Compound; Method; Remark; Result
V_O defect in amorphous In-Ga oxide, In/Ga = 1/5; DD-PBE0; "a learned potential made the glass; may be too deep; leaves out levels buried in the valence band"; standard deviation over sites of the filled Kohn-Sham defect level (charge 0) 0.44 eV
low-density amorphous InGaZnO4 (5.53 g/cm³) with an O vacancy; HSE06 (relaxed in HSE06); "a learned potential made the glass; probably too shallow; leaves out levels buried in the valence band; some of its traps are shallow in r2SCAN, and may ionise in a larger cell"; standard deviation over sites of the filled Kohn-Sham defect level (charge 0) 0.30 eV
amorphous indium gallium zinc oxide (In:Ga:Zn = 5:1:6 in atomic ratio) with interstitial hydrogen; HISS; "a learned potential made the glass; not checked against measurements; leaves out levels buried in the valence band; some of its traps are shallow in r2SCAN, and may ionise in a larger cell"; standard deviation over sites of the filled Kohn-Sham defect level (charge -1, as a hydroxyl beside two trapped electrons) 0.39 eV
an O vacancy in amorphous In-Ga-Zn oxide (In:Ga:Zn = 3:2:1); DD-PBE0; "a learned potential made the glass; may be too deep; leaves out levels buried in the valence band; some of its traps are shallow in r2SCAN, and may ionise in a larger cell"; standard deviation over sites of the filled Kohn-Sham defect level (charge 0) 0.42 eV
an O vacancy holding one H in amorphous In2O3; HSE06 (relaxed in HSE06); "a learned potential made the glass; not checked against measurements; only 7 of 21 sites gave a value; leaves out levels buried in the valence band; some of its traps are shallow in r2SCAN, and may ionise in a larger cell"; standard deviation over sites of the filled Kohn-Sham defect level (charge -1) 0.16 eV
H_O (one H on an O site) in amorphous In-Ga-Zn oxide with In:Ga:Zn = 2:1:1; HISS; "a learned potential made the glass; not checked against measurements; leaves out levels buried in the valence band; some of its traps are shallow in r2SCAN, and may ionise in a larger cell"; standard deviation over sites of the filled Kohn-Sham defect level (charge -1) 0.47 eV
V_O+H complex in a-InGaO with In:Ga = 3:1; HISS; "a learned potential made the glass; not checked against measurements; leaves out levels buried in the valence band; some of its traps are shallow in r2SCAN, and may ionise in a larger cell"; standard deviation over sites of the filled Kohn-Sham defect level (charge -1) 0.47 eV
amorphous indium gallium zinc oxide (In:Ga:Zn = 2:1:3 in atomic ratio) with interstitial hydrogen; r2SCAN; "a learned potential made the glass; not checked against measurements; leaves out levels buried in the valence band; some of its traps are shallow in r2SCAN, and may ionise in a larger cell"; standard deviation over sites of the filled Kohn-Sham defect level (charge -1, as a hydroxyl beside two trapped electrons) 0.34 eV
V_O defect in amorphous Ga-Zn oxide, Ga/Zn = 2/1; DD-PBE0; "a learned potential made the glass; may be too deep; leaves out levels buried in the valence band"; standard deviation over sites of the filled Kohn-Sham defect level (charge 0) 0.39 eV
amorphous indium gallium zinc oxide (In:Ga:Zn = 1:4:1 in atomic ratio) with interstitial hydrogen; DD-PBE0; "a learned potential made the glass; not checked against measurements; leaves out levels buried in the valence band; some of its traps are shallow in r2SCAN, and may ionise in a larger cell"; standard deviation over sites of the filled Kohn-Sham defect level (charge -1, as a hydroxyl beside two trapped electrons) 0.41 eV
H_O (one H on an O site) in amorphous In-Ga-Zn oxide with In:Ga:Zn = 3:1:1; DD-PBE0; "a learned potential made the glass; not checked against measurements; leaves out levels buried in the valence band; some of its traps are shallow in r2SCAN, and may ionise in a larger cell"; standard deviation over sites of the filled Kohn-Sham defect level (charge -1) 0.36 eV
H_O (one H on an O site) in amorphous In-Sn-Zn oxide with In:Sn:Zn = 3:1:2; HSE06; "a learned potential made the glass; not checked against measurements; leaves out levels buried in the valence band; some of its traps are shallow in r2SCAN, and may ionise in a larger cell"; standard deviation over sites of the filled Kohn-Sham defect level (charge -1) 0.29 eV
amorphous indium gallium zinc oxide (In:Ga:Zn = 4:1:1 in atomic ratio) with interstitial hydrogen; HSE06; "a learned potential made the glass; not checked against measurements; leaves out levels buried in the valence band; some of its traps are shallow in r2SCAN, and may ionise in a larger cell"; standard deviation over sites of the filled Kohn-Sham defect level (charge -1, as a hydroxyl beside two trapped electrons) 0.41 eV
V_O+H complex in a-GaZnO with Ga:Zn = 5:1; DD-PBE0; "a learned potential made the glass; not checked against measurements; leaves out levels buried in the valence band"; standard deviation over sites of the filled Kohn-Sham defect level (charge -1) 0.33 eV
oxygen vacancy in 2:3:1 amorphous In-Ga-Zn oxide (In:Ga:Zn cation ratio); r2SCAN; "a learned potential made the glass; probably too shallow; leaves out levels buried in the valence band; some of its traps are shallow in r2SCAN, and may ionise in a larger cell"; standard deviation over sites of the filled Kohn-Sham defect level (charge 0) 0.40 eV
H_O (one H on an O site) in amorphous In-Ga-Zn oxide with In:Ga:Zn = 1:3:2; DD-PBE0; "a learned potential made the glass; not checked against measurements; leaves out levels buried in the valence band; some of its traps are shallow in r2SCAN, and may ionise in a larger cell"; standard deviation over sites of the filled Kohn-Sham defect level (charge -1) 0.50 eV
interstitial H in amorphous In-Zn oxide (In:Zn = 1:1); DD-PBE0; "a learned potential made the glass; not checked against measurements; leaves out levels buried in the valence band; some of its traps are shallow in r2SCAN, and may ionise in a larger cell"; standard deviation over sites of the filled Kohn-Sham defect level (charge -1, as a hydroxyl beside two trapped electrons) 0.40 eV